At the ωB97M-V/SMD//B3LYP-D4 level, the TS2 structure on the Ga–N cleavage pathway of Ga(OH)F(H2O)-NHGa(OH)2(H2O) (a molecular model of GaN) reacting with HCl in water (3 further explicit waters, etchant at 1 mol/L, its parts already together, a path on which the metal first binds the new group; at this point: Ga-N breaks) shows a Wiberg index of the scissile Ga–N bond to the leaving group of 0.08, an IAO partial charge of the central Ga of 1.24 e and a partial charge on the leaving nitrogen from intrinsic atomic orbital analysis of -0.99 e.